Pt on Mg's site in MgO in Fm-3m (charge 0, spin 1, about Oh symmetry, nucleus: Mg with 6 O at 2.02 to 2.11 Å, 4.25 Å from the atom with the most spin, mean of 6 alike) was studied in r2SCAN on HSE06 geometries, where its ²⁵Mg quadrupolar coupling constant CQ equals -3.39 MHz and its atomic spin population (Voronoi partitioning) equals 0.009 electrons.
Mg on Al's site next to a vacancy of Al in theta-Al2O3 in C2/m (charge -1, spin 3/2, on the Al site with 4 O at a mean 1.77 Å and the Al site with 6 O at a mean 1.93 Å, about Cs symmetry, nucleus: Mg with 6 O at 1.99 to 2.15 Å, part of the defect, 3.56 Å from the atom with the most spin) was studied in PBEsol on HSE06 geometries (remark: the ground state is unsure), where its ²⁵Mg quadrupolar coupling constant CQ equals -4.25 MHz and its atomic spin population (Voronoi partitioning) equals 0.000 electrons.